DFT results

Task: estimate the r2SCAN+rVV10 result for EuTc₂O₈ (space group P-3m1, No. 164).
Answer: average Bader volume per Eu atom 17.8 Å^3, average Bader volume per Tc atom 10.8 Å^3 and average Bader volume per O atom 16.6 Å^3

Task: estimate the r2SCAN+rVV10 result for Rb₂ThI₂Cl₄ (space group I4/mmm, No. 139).
Answer: average Bader volume per Rb atom 31.8 Å^3, average Bader volume per Th atom 20.5 Å^3, average Bader volume per I atom 51.0 Å^3 and average Bader volume per Cl atom 36.2 Å^3

Task: estimate the r2SCAN+rVV10 result for C₉H₁₃NO₃ (space group P-1, No. 2).
Answer: average Bader volume per C atom 7.3 Å^3, average Bader volume per H atom 5.7 Å^3, average Bader volume per O atom 16.7 Å^3 and average Bader volume per N atom 10.6 Å^3

Task: estimate the DFT-r2SCAN result for Sr3ScNb2O9 (space group P-3m1).
Answer: average Bader volume per Sr atom 16.7 Å^3, average Bader volume per Sc atom 8.0 Å^3, average Bader volume per Nb atom 9.1 Å^3 and average Bader volume per O atom 13.6 Å^3

Task: estimate the DFT-r2SCAN result for Hf2Cr4Ge5 (space group Ibam).
Answer: average Bader volume per Hf atom 14.5 Å^3, average Bader volume per Cr atom 11.9 Å^3 and average Bader volume per Ge atom 19.3 Å^3

Task: estimate the r2SCAN+rVV10 result for In₈GaBi₆ (space group R-3, No. 148).
Answer: average Bader volume per In atom 28.9 Å^3, average Bader volume per Ga atom 23.6 Å^3 and average Bader volume per Bi atom 35.8 Å^3

Task: estimate the DFT-r2SCAN result for YMn₄S₈ (space group R-3m, No. 166).
Answer: average Bader volume per Y atom 14.6 Å^3, average Bader volume per Mn atom 9.7 Å^3 and average Bader volume per S atom 27.3 Å^3

Task: estimate the DFT-r2SCAN result for NbCoRhCu (space group F-43m, No. 216).
Answer: average Bader volume per Nb atom 12.7 Å^3, average Bader volume per Co atom 12.6 Å^3, average Bader volume per Rh atom 17.0 Å^3 and average Bader volume per Cu atom 11.7 Å^3

Task: estimate the DFT-r2SCAN result for MgRuSi₄ (space group I4/mcm, No. 140).
Answer: average Bader volume per Mg atom 5.4 Å^3, average Bader volume per Ru atom 18.6 Å^3 and average Bader volume per Si atom 17.2 Å^3

Task: estimate the DFT-r2SCAN result for Tl₃Pu₂TiS₆ (space group C2/m, No. 12).
Answer: average Bader volume per Tl atom 29.7 Å^3, average Bader volume per Pu atom 20.5 Å^3, average Bader volume per Ti atom 10.4 Å^3 and average Bader volume per S atom 27.4 Å^3

Task: estimate the DFT-r2SCAN result for shandite-type Ni₃Sn₂S₂.
Answer: average Bader volume per Ni atom 12.0 Å^3, average Bader volume per Sn atom 19.8 Å^3 and average Bader volume per S atom 19.2 Å^3

Q: What does DFT-r2SCAN give for BaBiF7 (space group P21/c)?
A: The average Bader volume per Ba atom is 23.4 Å^3, the average Bader volume per Bi atom is 11.2 Å^3 and the average Bader volume per F atom is 14.8 Å^3.

Task: estimate the r2SCAN+rVV10 result for Bi₂Cu₂InO₄Se₂ (space group I4/mmm, No. 139).
Answer: average Bader volume per Bi atom 19.8 Å^3, average Bader volume per Cu atom 12.6 Å^3, average Bader volume per In atom 11.7 Å^3, average Bader volume per O atom 12.5 Å^3 and average Bader volume per Se atom 25.6 Å^3

Task: estimate the r2SCAN+U result for FePdTeO₆ (space group C2, No. 5).
Answer: average Bader volume per Fe atom 9.7 Å^3, average Bader volume per Pd atom 10.8 Å^3, average Bader volume per Te atom 8.6 Å^3 and average Bader volume per O atom 12.2 Å^3

Q: What does r2SCAN+rVV10 give for Ba₂PtS₃ (space group Immm, No. 71)?
A: The average Bader volume per Ba atom is 26.2 Å^3, the average Bader volume per Pt atom is 24.4 Å^3 and the average Bader volume per S atom is 27.7 Å^3.

Q: What does DFT-r2SCAN give for Ag₇PSe₆ (space group P2₁3, No. 198)?
A: The average Bader volume per Ag atom is 20.8 Å^3, the average Bader volume per P atom is 14.7 Å^3 and the average Bader volume per Se atom is 26.3 Å^3.

Task: estimate the DFT-r2SCAN result for Sc₂CrFe₃ (space group P6₃/mmc, No. 194).
Answer: average Bader volume per Sc atom 11.2 Å^3, average Bader volume per Cr atom 15.9 Å^3 and average Bader volume per Fe atom 17.3 Å^3

Q: What does r2SCAN+rVV10 give for Cs2Pt3S4 (space group Fmmm)?
A: The average Bader volume per Cs atom is 35.4 Å^3, the average Bader volume per Pt atom is 21.0 Å^3 and the average Bader volume per S atom is 25.5 Å^3.

Q: What does DFT-r2SCAN give for FeGeOSe (space group Pca2₁, No. 29)?
A: The average Bader volume per Fe atom is 12.9 Å^3, the average Bader volume per Ge atom is 20.4 Å^3, the average Bader volume per O atom is 14.4 Å^3 and the average Bader volume per Se atom is 28.8 Å^3.

Q: What does r2SCAN+rVV10 give for LaMgBi3 (space group Pbcm)?
A: The average Bader volume per La atom is 24.3 Å^3, the average Bader volume per Mg atom is 8.2 Å^3 and the average Bader volume per Bi atom is 39.2 Å^3.

Task: estimate the DFT-r2SCAN result for ThPd₆Pb (space group P4/mmm, No. 123).
Answer: average Bader volume per Th atom 18.4 Å^3, average Bader volume per Pd atom 17.4 Å^3 and average Bader volume per Pb atom 18.6 Å^3

Q: What does r2SCAN+rVV10 give for Rb4NaTl3I8 (space group R-3m)?
A: The average Bader volume per Rb atom is 30.3 Å^3, the average Bader volume per Na atom is 11.4 Å^3, the average Bader volume per Tl atom is 34.1 Å^3 and the average Bader volume per I atom is 58.5 Å^3.

Q: What does DFT-r2SCAN give for Hf2WAu (space group P4/mmm)?
A: The average Bader volume per Hf atom is 14.2 Å^3, the average Bader volume per W atom is 22.6 Å^3 and the average Bader volume per Au atom is 24.3 Å^3.

Q: What does DFT-r2SCAN give for In₁₂Ga₄Rh₂O₁₅ (space group Pmn2₁, No. 31)?
A: The average Bader volume per In atom is 17.6 Å^3, the average Bader volume per Ga atom is 8.7 Å^3, the average Bader volume per Rh atom is 22.1 Å^3 and the average Bader volume per O atom is 13.7 Å^3.